Simulation summary

When V_O defect in the interface region of SiO₂ on Si(110) (2-coordinated site (all Si) in amorphous SiO₂, 2.4 Å away from interface 1) is calculated with HSE06 (remark: one site in one model; one charge is only metastable; not converged with the cell's size; this method missed its lab check), the E(+2/0) − EV, with EV of Si is -0.92 eV, the Ec − E(+2/0), Si is 2.05 eV, the +2/0 CTL referenced to the VBM of amorphous SiO₂ is 2.61 eV and the conduction band minimum of amorphous SiO₂ minus the (+2/0) charge transition level is 4.86 eV.